DFT results

MgPdCu2AuBi (#8)
functional: DFT (PBEsol)
atomic volume: 16.7 Å3/atom